First-principles data

## aqueous-phase [Y(C2HO4)(H2O)6]2+, square antiprismatic, singlet, ligand bound by 2 carboxyl O, protonated at carboxyl O; ligand, in any protonation state: oxalate
ωB97M-V/SMD//B3LYP-D4 with no outer waters results
E_HOMO: -10.652 eV
E(LUMO) (may correspond to a diffuse state): 0.339 eV
ΔE_solv (continuum model): -974.2 kJ/mol
μ about the COM: 19.97 D